r2SCAN run on tetragonal TaCo3Al2 in #123 finished: lattice constant a = 2.786 Å, lattice constant c = 9.366 Å, density = 9.407 g/cm³, mean distance to the nearest neighbour = 2.478 Å, mean distance from Ta to its 12 nearest neighbours = 2.705 Å